{"formula": "hexagonal Pd6GeSi2", "sg": "P-62m", "xc": "r2SCAN+rVV10", "remark": "doubtful: it includes the strain energy of another functional's geometry", "formation energy [eV/atom]": -0.62}
{"formula": "SnSSe", "case": "sheet", "xc": "LDA", "formation energy [eV/atom]": -0.34}
{"formula": "InGaAsSb", "sg": "Cm", "xc": "PET-MAD-S 1.6 (machine-learned potential)", "remark": "doubtful: it includes the strain energy of another functional's geometry", "formation energy [eV/atom]": -0.26}
{"formula": "tetragonal molybdenum mononitride", "sg": "I4/mmm", "xc": "LDA", "formation energy [eV/atom]": -0.73, "experiment": "MoN (phase not stated): formation enthalpy = -70 kJ/mol"}